Y2PtGeSi in C2/m
functional: DFT-r2SCAN
incompressibility: 103 GPa

Al<sub>2</sub>Pd<sub>9</sub>Nb in No. 123
functional: DFT-r2SCAN
incompressibility: 190 GPa